Calculated properties

According to r²SCAN, LiAgCO3 (P1, triclinic) (P1 ordering, 67% unlike pairs) (remark: doubtful: it includes the strain energy of another functional's geometry) has a configurational energy relative to the ordered P21 structure containing 67% unlike pairs of 13.61 meV/atom.
At the LDA level, Zr4CN3 (Pm-3m, cubic) shows a bulk modulus B of 280 GPa.
According to GGA-PBEsol, K2LaAlTe4 (C2/m) has a calculated density of 4.617 g/cm^3, an average nearest-neighbour interatomic distance of 3.065 Å, a lattice constant a of 16.41 Å, a b of 4.336 Å, a unit-cell edge length c of 7.734 Å and a β angle of the conventional unit cell of 99.50 deg.
At the GGA-PBEsol level, a sheet of SnS (remark: without LO-TO splitting) shows a highest optical phonon frequency at Γ of 298 1/cm.